{"formula": "CsEuBrCl2", "sg": "P4/mbm", "case": "151Eu Mössbauer spectrum", "xc": "r2SCAN+rVV10", "isomeric shift of Eu referred to EuF3 [mm/s]": -13.5, "quadrupole coupling eQV_zz at the Eu site [mm/s]": 8.92, "EFG Vzz (Eu) [×10²¹ V/m²]": 7.10, "asymmetry parameter η of the Eu EFG tensor": 0.00}
{"formula": "Zn11Eu", "sg": "I41/amd", "case": "Eu-151 Mossbauer data", "xc": "r2SCAN", "isomeric shift of Eu referred to EuF3 [mm/s]": -9.9, "quadrupole coupling eQV_zz at the Eu site [mm/s]": -1.37, "EFG Vzz (Eu) [×10²¹ V/m²]": -1.09, "asymmetry parameter η of the Eu EFG tensor": 0.00}
{"formula": "RuEu6O12", "sg": "R-3", "case": "Eu-151 Mossbauer data", "xc": "r2SCAN", "isomeric shift of Eu referred to EuF3 [mm/s]": 2.1}
{"formula": "TaYbEu2O6", "sg": "C2/m", "case": "Eu-151 Mossbauer data", "xc": "r2SCAN", "isomeric shift of Eu referred to EuF3 [mm/s]": -10.5, "quadrupole coupling eQV_zz at the Eu site [mm/s]": -17.19, "EFG Vzz (Eu) [×10²¹ V/m²]": -13.7, "asymmetry parameter η of the Eu EFG tensor": 0.62}
{"formula": "EuNO5H2", "sg": "P21", "case": "Eu-151 Mossbauer data", "xc": "r2SCAN+rVV10", "isomeric shift of Eu referred to EuF3 [mm/s]": 1.4}
{"formula": "double perovskite IrMgEu2O6", "case": "Eu-151 Mossbauer data", "xc": "r2SCAN", "isomeric shift of Eu referred to EuF3 [mm/s]": -3.5}
{"formula": "Ra2EuTeO6", "sg": "Fm-3m", "case": "151Eu Mössbauer spectrum", "xc": "r2SCAN", "isomeric shift of Eu referred to EuF3 [mm/s]": -9.8, "quadrupole coupling eQV_zz at the Eu site [mm/s]": 0.00}
{"formula": "EuCu2Ga3", "sg": "P6/mmm", "case": "151Eu Mössbauer spectrum", "xc": "r2SCAN", "isomeric shift of Eu referred to EuF3 [mm/s]": -8.5, "quadrupole coupling eQV_zz at the Eu site [mm/s]": 9.54, "EFG Vzz (Eu) [×10²¹ V/m²]": 7.59, "asymmetry parameter η of the Eu EFG tensor": 0.00}
{"formula": "V2EuSr2O8", "sg": "R-3m", "case": "Eu-151 Mossbauer data", "xc": "r2SCAN", "isomeric shift of Eu referred to EuF3 [mm/s]": -13.1, "quadrupole coupling eQV_zz at the Eu site [mm/s]": -32.05, "EFG Vzz (Eu) [×10²¹ V/m²]": -25.5, "asymmetry parameter η of the Eu EFG tensor": 0.00}
{"formula": "perovskite ScEuO3", "case": "Eu-151 Mossbauer data", "xc": "r2SCAN", "isomeric shift of Eu referred to EuF3 [mm/s]": 1.0}
{"formula": "EuKS2", "sg": "R-3m", "case": "Eu-151 Mossbauer data", "xc": "r2SCAN+rVV10", "isomeric shift of Eu referred to EuF3 [mm/s]": -1.9}
{"formula": "Ni12EuB6", "sg": "R-3m", "case": "Eu-151 Mossbauer data", "xc": "r2SCAN", "isomeric shift of Eu referred to EuF3 [mm/s]": -7.3, "quadrupole coupling eQV_zz at the Eu site [mm/s]": -3.52, "EFG Vzz (Eu) [×10²¹ V/m²]": -2.80, "asymmetry parameter η of the Eu EFG tensor": 0.00}